- MoS3SeW (space group Pm), sheet, layer count 1: r2SCAN+rVV10 calculated band-gap energy 1.90 eV